DFT results

TASK predicts that Mg2GeO4 (010) (space group Pbam) (film thickness 4.5 Å) has a calculated smallest direct gap of 4.857 eV. Experimentally, Mg2GeO4 (spinel, Fd-3m) has an optical gap of 5.1 eV (film, spectroscopic ellipsometry).
optB86b-vdW gives a 2D slab of Sb2Te5 (space group C2/m) (1 ML) a calculated smallest direct gap of 1.000 eV.
HSE12 predicts that AgGaP2Se6 (space group P-31c) has a calculated smallest direct gap of 1.889 eV. As measured, AgGaP2Se6 (α, orthorhombic, Pbca) has a band gap of 2.6 eV.
r2SCAN gives CsTlZn2Sb2 (11-20) (space group P-3m1) (film thickness 6.8 Å) a calculated smallest direct gap of 0.785 eV.